Calculated properties

Within HSE06 on r2SCAN geometries, an O atom (bonded to 3 Ga; 2.96 Å from the defect) at an O vacancy (charge 0; the missing O was bonded to 1 In and 2 Ga; nearest metals Ga at 1.3 Å, Ga at 1.6 Å, In at 2.2 Å, In at 3.4 Å and Ga at 3.4 Å) in amorphous In-Ga-Zn oxide (In:Ga:Zn = 1:4:1) (remark: such values missed their lab check; a learned potential made the glass) is found to have a quadrupole coupling C_Q of ¹⁷O of 6.19 MHz.
Within one-shot HSE06 on r2SCAN+rVV10 orbitals and geometries, a free-standing (10-10) film of 6 cation layers cut from wurtzite (P63mc) AlN (2×1 cell, with 2 HF taken up on each face per 31 Å² cell) (remark: not checked against measurements) is found to have a surface energy (mean of both faces, relative to the crystal and free HF at 0 K) of -1.22 J/m2, an energy relative to the bulk wurtzite (P63mc) phase and free HF at 0 K of -195.5 meV per cation and an energy change from the bare film (per HF taken up, negative if favorable) of -3.448 eV.
A Ga atom (with a share of the trapped electrons; neighbours O at 1.87, 1.93, 1.97 and 2.28 Å; nearest metal Ga at 2.51 Å; 1.59 Å from the defect) at an O vacancy (charge 0; the missing O was bonded to 1 In and 2 Ga; nearest metals Ga at 1.6 Å, Ga at 1.8 Å, In at 2.3 Å, Zn at 2.9 Å and Zn at 3.0 Å) in amorphous form of InGaZnO₄ was studied in HSE06 ΔSCF on r2SCAN geometries (remark: not checked against measurements; a learned potential made the glass), where its core-level Ga 2p binding-energy shift (relative to its element's mean in the defect-free film) equals -0.43 eV.
Within PBEsol, monoclinic HfO₂, space group P21/c, with Ce substituted on 6.25% of the cation sublattice (coherent with the (001) plane of the polar phase at -2% biaxial strain, in its own most stable orientation, one SQS supercell (Hf₃₀Ce₂O₆₄)) (remark: not checked against measurements) is found to have a shortest edge of the pseudocubic cell of 4.944 Å, a middle edge of the pseudocubic cell of 5.142 Å and a longest edge of the pseudocubic cell of 5.376 Å.
Within HSE06-D3//r2SCAN+rVV10, H₂O₂ on the bare InP(110) surface (coverage 0.68 per nm², reacted: split into O (on P) and OH2 (on In), 1 O-O and 1 O-H bonds opened and 1 O-H bond formed) (remark: the same calculation in r2SCAN+rVV10 missed its lab check; other products may be lower) is found to have a reactive adsorption energy from the gas (negative if exothermic) of -4.11 eV.
The reaction C11H19O2* + H* → Hthd at a full inhibitor layer of 2,2,6,6-tetramethyl-3,5-heptanedione (enol) (bound by Hthd + OH* → C11H19O2* + H2O; 1.4 per nm²) on amorphous SiO₂ surface with an OH density of 4.1 nm⁻² (1.45 nm² supercell) was studied in transition-state theory on HSE06-D3(BJ)//r2SCAN+rVV10 (remark: r2SCAN+rVV10 missed its lab check on layers' densities and losses; one patch of a glass that a learned potential made; the reference surface relaxed to a lower form; the slab has a lower form), where its Arrhenius activation energy of the forward reaction (250 °C) equals 2.54 eV, its log10 of the rate constant of the forward reaction in s⁻¹ (250 °C) equals -11.3, its log10 of the reverse rate constant in s⁻¹ (250 °C) equals 10.3, its Arrhenius activation energy of desorption of the gaseous product (250 °C) equals 1.09 eV and its log10 of the rate constant of desorption of the gaseous product in s⁻¹ (250 °C) equals 7.0.
Within ωB97X-D3(BJ), gaseous ZrCpF2 (name: (cyclopentadienyl)difluorozirconium) is found to have a Hirshfeld charge on the Zr atom of 0.61 e, a Hirshfeld charge on the cyclopentadienyl ligand of 0.00 e, a Hirshfeld charge on each F atom of -0.30 e, a Hirshfeld spin population on the Zr atom of 0.88, a Hirshfeld spin population on the cyclopentadienyl ligand of 0.11 and a Hirshfeld spin population on each F atom of 0.01.
one CO2 molecule on free-standing monolayer h-BN with a four-atom hole (one N and its three neighbours) whose 6 rim atoms are replaced by O (at the transition state for passing through) was studied in HSE06-D3(BJ) on r2SCAN+rVV10 geometries, where its theoretical gap between the filled and empty levels at Γ (in a periodic sheet of 68 atoms) equals 5.88 eV.
tetragonal (P42/nmc) HfO2 (clamped to the polar phase's (111) plane at -1% biaxial strain, in its own lowest orientation) was studied in HSE06 on r2SCAN+rVV10 geometries (remark: not checked against measurements), where its highest filled level relative to the polar Pca21 film's (aligned at the anions) equals -0.11 eV and its lowest empty level relative to the polar Pca21 film's (aligned at the anions) equals 0.05 eV.
TiO₂ in the rutile structure with Ti partially replaced by Y and W (2 and 1, respectively, in 8 formula units) (minimum-energy arrangement among those tried, cell and ions relaxed to zero stress, Imm2, a ≤ b along the undistorted rutile axes, single-domain state, fixed cell, 0 K) was studied in r2SCAN+rVV10 with PBEsol's Born charges and ε∞ (remark: this method missed its lab check; the cell is polar, so this may be a frozen ferroelectric's response; undoped rutile TiO2 comes out much too soft), where its lowest principal static permittivity equals 18.2, its middle principal static permittivity equals 38.1 and its highest principal static permittivity equals 79.7.
the gas-phase dissociative electron attachment e⁻ + Mn(MeCp)(CO) → Mn(CO) + MeCp⁻ was studied in PBE0-D3(BJ)//ωB97X-D3(BJ) (remark: not checked against measurements; a ligand is only loosely held, with no true bond), where its thermochemical threshold energy at 0 K equals 1.72 eV.
A surface Rh atom (bonded to 9 Rh, and to O of the adsorbate; 0.1 Å above the adsorbate-free surface's top heavy atom; one of 3 alike) beside intact adsorbed Si(OEt)4 on uncovered (111) face of rhodium (surface concentration Γ = 1.01 nm⁻²) was studied in r2SCAN+rVV10, where its shortest bond length Rh-Rh equals 2.67 Å, its longest bond length Rh-Rh equals 2.72 Å and its bond length Rh-O (to the adsorbate) equals 2.34 Å.